Simulation summary

Ga<sub>2</sub>AsSb(110)–Nb<sub>3</sub>Ir interface / r²SCAN / γ<sub>int</sub>: 0.87 J m-2
TiN(111)//GaN(10-10) interface, C on N site, 3.03×10¹⁴ per cm² / r²SCAN (remark: the contact is strongly strained; the reference site may not be converged; a lone dopant may differ; an idealized interface; this method failed its lab check on Si and Ge) / interface segregation energy with respect to a bulk-like site in GaN: -1.32 eV / interface segregation energy with respect to a bulk-like site in TiN: 0.66 eV / partition energy in TiN relative to GaN: -1.98 eV
cubic MgAu(111) deposited on hexagonal MnTe(10-10) / r2SCAN+rVV10 / shortest interatomic distance across the interface: 2.76 angstrom / interface dipole Δ: -0.47 eV
Fe as an interstitial at the interface of β-Si3N4 on Si(111), 1.95×10¹⁴ per cm² / r²SCAN (remark: another sort of site lies lower; energies inside the insulator are largely the cost of charging the slab; an idealized interface; this method failed its lab check) / energy of an interstitial in bulk Si relative to the main interface site: 0.29 eV / energy at an interstitial site in the interface with respect to the main interfacial site: 0.00 eV / relative energy of the impurity substituting for N at the interface, referenced to the main interface site: -0.43 eV / energy of an interstitial impurity in the bulk-like region of β-phase Si<sub>3</sub>N<sub>4</sub> with respect to the main interface site: 3.26 eV / substitutional impurity energy on the N site in bulk β-Si<sub>3</sub>N<sub>4</sub>, relative to the main interface site: 2.97 eV